Calculated properties

PBEsol run on ScInN2 (Imma, no. 74) (remark: doubtful) finished: mean high-frequency relative permittivity = 9.677, zero-frequency electronic refractive index (directional average) = 3.111